Computed values

When BaAs<sub>2</sub> [C2/c] is calculated with HSE06, the wavenumber of the lowest-lying optical phonon at the Brillouin zone centre (negative if imaginary) is 40.49 cm-1.
We ran PBEsol on K<sub>4</sub>GaI<sub>5</sub> [I4] and found that its wavenumber of the lowest-lying optical phonon at the Brillouin zone centre (negative if imaginary) is 27.17 cm-1, its ε<sub>∞</sub> (isotropic average) is 3.576, its long-wavelength index of refraction (isotropic average) is 1.891 and its refractive index difference n<sub>e</sub> − n<sub>o</sub> is 0.025.
When L12 titanium trialuminide [Pm-3m] is calculated with HISS+SOC, the wavenumber of the lowest-lying optical phonon at the Brillouin zone centre (negative if imaginary) is 280.5 cm-1.
We ran PET-OMAD-S (machine-learned potential) on Zr<sub>3</sub>In [P6<sub>3</sub>/mmc] and found that its wavenumber of the lowest-lying optical phonon at the Brillouin zone centre (negative if imaginary) is 85.27 cm-1.
We ran r2SCAN on SrEuPt<sub>2</sub>Ge<sub>6</sub> [Amm2] and found that its wavenumber of the lowest-lying optical phonon at the Brillouin zone centre (negative if imaginary) is 69.75 cm-1.
We ran PBEsol on Ga<sub>2</sub>Al<sub>3</sub>N<sub>5</sub> [I4/mmm] (+2.4% [110]/[001] shear strain) and found that its wavenumber of the lowest-lying optical phonon at the Brillouin zone centre (negative if imaginary) is 136.4 cm-1, its lattice thermal conductivity (κ<sub>xx</sub> + κ<sub>yy</sub> + κ<sub>zz</sub>)/3 at room temperature is 22.18 W/(m K), its κ<sub>L</sub> (⊥ c, 300 K) is 24.35 W/(m K) and its Tr(κ<sub>L</sub>)/3 at room temperature with zero isotopic mass variance is 22.29 W/(m K).
We ran HSE06 on Ag<sub>3</sub>Tl<sub>2</sub>BiO<sub>6</sub> [C2/m] (+1.6% (100) biaxial strain, out-of-plane dimension fixed) and found that its wavenumber of the lowest-lying optical phonon at the Brillouin zone centre (negative if imaginary) is 29.53 cm-1.
We ran r2SCAN on scandium orthoaluminate (ScAlO<sub>3</sub>) [P2<sub>1</sub>/m] ((100)-plane biaxial strain: +1.5%) and found that its wavenumber of the lowest-lying optical phonon at the Brillouin zone centre (negative if imaginary) is 126.0 cm-1, its ε<sub>∞</sub> (isotropic average) is 3.327 and its long-wavelength index of refraction (isotropic average) is 1.824.
When KMgBN<sub>2</sub> [I-4m2] is calculated with PBEsol, the wavenumber of the lowest-lying optical phonon at the Brillouin zone centre (negative if imaginary) is -187.8 cm-1, the ε<sub>∞</sub> (isotropic average) is 3.346 and the long-wavelength index of refraction (isotropic average) is 1.829.
We ran SevenNet-l3i5 (machine-learned potential) on Cu<sub>2</sub>ZnSiO<sub>4</sub> [C2/m] and found that its wavenumber of the lowest-lying optical phonon at the Brillouin zone centre (negative if imaginary) is 110.7 cm-1.
We ran MACE-MPA-0 (machine-learned potential) on TaNbMo3 [R3m] and found that its wavenumber of the lowest-lying optical phonon at the Brillouin zone centre (negative if imaginary) is 159.6 cm-1.
We ran r2SCAN on SrClBr [R-3m] ((11-20)-plane biaxial strain: -0.5%) and found that its wavenumber of the lowest-lying optical phonon at the Brillouin zone centre (negative if imaginary) is 60.57 cm-1, its ε<sub>∞</sub> (isotropic average) is 2.938 and its long-wavelength index of refraction (isotropic average) is 1.714.